Q: What does r²SCAN give for Fe2Mn3Si3 (P63/mcm)?
A: The shear modulus is 90 GPa and the Young modulus is 228 GPa.

Q: What does r²SCAN give for NiCe (Cmcm)?
A: The shear modulus is 14 GPa and the Young modulus is 40 GPa.

Task: estimate the r²SCAN result for WGeAs (C2/m).
Answer: shear modulus 113 GPa and Young modulus 276 GPa

Q: What does r²SCAN give for SnSc4S2 (R-3m)?
A: The shear modulus is 42 GPa and the Young modulus is 107 GPa.

Q: What does r²SCAN give for ZnSiSb2 (I-42d)?
A: The shear modulus is 35 GPa and the Young modulus is 87 GPa.

Q: What does r²SCAN give for Cu5Ge (P-62m)?
A: The shear modulus is 41 GPa and the Young modulus is 114 GPa.

Q: What does r²SCAN+rVV10 give for Sn2Rb2O3 (Pnma)?
A: The shear modulus is 10 GPa and the Young modulus is 25 GPa.

Q: What does r²SCAN give for NiNb2As (P21/m)?
A: The shear modulus is 94 GPa and the Young modulus is 246 GPa.

Task: estimate the r²SCAN+rVV10 result for Sr2Al6O11 (Pnnm).
Answer: shear modulus 71 GPa and Young modulus 180 GPa

Q: What does r²SCAN give for Pd3Se4 (Fd-3m)?
A: The shear modulus is 16 GPa and the Young modulus is 46 GPa.

Task: estimate the r²SCAN result for Zr3TlN2 (P63/mmc).
Answer: shear modulus 90 GPa and Young modulus 228 GPa

Q: What does r²SCAN give for RuMg2Si2 (C2/m)?
A: The shear modulus is 47 GPa and the Young modulus is 123 GPa.